crystal & symmetry & functional & result \\
\hline
Ag2HgSnS4 & Pmn21 & r2SCAN+rVV10 & bulk over shear modulus 4.81; longitudinal sound speed 3.64 km/s; transverse sound speed 1.47 km/s; mean sound speed 1.66 km/s; Debye temperature 171 K; minimum lattice thermal conductivity 0.44 W/(m K) \\
CaMn$_2$Cm$_2$Ti$_2$O$_{12}$ & P1, no. 1 & r2SCAN+U & hole mass (along a) 4.1 m_e \\
LaO$_9$V$_3$ & C222$_1$, no. 20 & r2SCAN & bulk modulus 39 GPa \\
GdO$_8$P$_2$Tl & I-4m2, no. 119 & r2SCAN & energy above hull 26 meV/atom; cohesive energy 5.45 eV/atom; density 6.24 g/cm³; formation energy with spin-orbit coupling -2.467 eV/atom \\